Crystal  Symmetry  Case  Theory  Remark  top zone-centre optical mode [cm-1]
ZrAl2BaO6  I-42m, no. 121  -  MACE-MPA-0 (machine-learned potential)  without LO-TO splitting  667
Rb2Cs4SbP  P-6m2, no. 187  -  N12  without LO-TO splitting  101
Pt3Ti2  Cmcm, no. 63  -  EAM (force field)  without LO-TO splitting  273
AlCs2H5  P4/mmm, no. 123  -  SevenNet-l3i5 (machine-learned potential)  without LO-TO splitting  1358
ZnNi2Co  P4/mmm, no. 123  -  DFT-PBEsol  without LO-TO splitting  280
NbTaK2O6  Cm, no. 8  uniaxially strained by +2% along [001], zero transverse strain  DFT-PBEsol  without LO-TO splitting  816
magnesium germanium nitride (MgGeN2)  R-3m, no. 166  -  DFT-PBEsol  without LO-TO splitting  670
half-Heusler SnPtMg  -  -  MACE-MPA-0 (machine-learned potential)  without LO-TO splitting  211